Simulation summary

DFT-PBEsol run on Ba4As2O (space group I4mm) finished: VRH shear modulus G = 17.56 GPa, Hill-averaged Young's modulus = 46.02 GPa, elastic constant C11 = 70.02 GPa, elastic constant C12 = 25.53 GPa, elastic constant C13 = 26.03 GPa
DFT-PBEsol run on Sr₃Lu₂O₅Te (space group P4/mmm, tetragonal) finished: VRH shear modulus G = 35.76 GPa, Hill-averaged Young's modulus = 93.79 GPa, elastic constant C11 = 151.1 GPa, elastic constant C12 = 103.0 GPa, elastic constant C13 = 43.39 GPa
rev-vdW-DF2 run on LiO₂Cl (space group P4₂/ncm, tetragonal) finished: VRH shear modulus G = 7.71 GPa, Hill-averaged Young's modulus = 20.68 GPa, elastic constant C11 = 32.67 GPa, elastic constant C12 = 20.88 GPa, elastic constant C13 = 16.86 GPa
MEAM (force field) run on Mn₂Fe₃Co₃ (space group R3̄m, rhombohedral) finished: VRH shear modulus G = 55.73 GPa, Hill-averaged Young's modulus = 151.3 GPa, elastic constant C11 = 273.2 GPa, elastic constant C12 = 135.8 GPa, elastic constant C13 = 123.3 GPa, elastic constant C33 = 278.4 GPa